DFT results

Task: estimate the HSE06 result for Ag₃Nb₄ (P6/mmm).
Answer: average volume per atom 17.7 Å3/atom

Task: estimate the PET-OMat-S (machine-learned potential) result for Sc₂YS₃ (P3̄m1).
Answer: E_f -1.91 eV/atom

Q: What does r2SCAN give for PtSrGe₃ (I4mm) (remark: without LO-TO splitting)?
A: The highest Γ-point phonon frequency is 229 cm^-1.

Q: What does r2SCAN give for Ga₂NAs (P3m1)?
A: The density of states within about 0.2 eV of the Fermi energy is 0.110 states/eV per atom, the polarization-averaged intraband plasma energy is 2.362 eV, the in-plane Drude plasma frequency is 2.600 eV, the ρ × λ (directional average) is 51.38 10⁻¹⁶ Ω m² and the (ρλ)_ab is 41.03 10⁻¹⁶ Ω m².

Q: What does vdW-DF2 give for SnInCu₂Ag₂ (I4mm)?
A: The E_f is 0.09 eV/atom.

Task: estimate the PBEsol result for Ga2B2N3As (Cm).
Answer: average volume per atom 10.5 Å3/atom

Task: estimate the PBEsol+D3 result for PbFCl-type lanthanum sulfofluoride (remark: doubtful: it includes the strain energy of another functional's geometry).
Answer: E_f -3.27 eV/atom

Task: estimate the LDA result for Ti4Mg3 (P6/mmm) (on the lattice of Ti4Al3).
Answer: calculated band gap 0.00 eV

Task: estimate the SG4 result for ScFrS₂ (P6₃/mmc).
Answer: calculated band gap 1.38 eV

Q: What does PBEsol give for Au6TaNbS8 (P-4m2) (remark: doubtful)?
A: The static dielectric constant κ is 8.1.

Task: estimate the PBEsol result for SnSc₂Se (R3̄m).
Answer: lowest zone-centre optic mode frequency (negative when imaginary) 106.3 cm^-1

Task: estimate the PBEsol result for ordered In₀.₅Ga₀.₅MoO₄ (P3̄m1).
Answer: electron effective mass m* 2.20 m₀

Q: What does SCAN give for PtPdFr₂H₄ (Amm2) (remark: doubtful: it includes the strain energy of another functional's geometry)?
A: The E_f is -0.38 eV/atom.

Task: estimate the PBEsol result for Ga₃BSb₄ (R3m).
Answer: calculated band gap 0.00 eV

Task: estimate the r2SCAN result for Na2PbI4 (Cmmm) (remark: without LO-TO splitting).
Answer: highest Γ-point phonon frequency 154 cm^-1

Task: estimate the PBEsol result for Cu₄RuNb (F4̄3m).
Answer: density of states within about 0.2 eV of the Fermi energy 0.592 states/eV per atom, G_Hill 85.79 GPa, E_Hill 227.4 GPa, elastic stiffness coefficient c11 359.1 GPa, elastic stiffness coefficient c12 146.6 GPa and elastic stiffness coefficient c44 74.32 GPa